TaMo15 [Pm-3m] ((001) plane strained biaxially by +1.5%, remaining dimensions unchanged) was studied in HSE, where its calculated E_gap equals 0.00 eV.
Within r2SCAN+rVV10, V8Ge [I4/mmm] is found to have a calculated E_gap of 0.00 eV.
cubic KNbO3 (+3% [001] uniaxial strain, lateral dimensions fixed) was studied in r²SCAN, where its calculated E_gap equals 1.83 eV.
Within BEEF-vdW, Sr2ZnBN3 [P4/mmm] is found to have a calculated E_gap of 0.00 eV.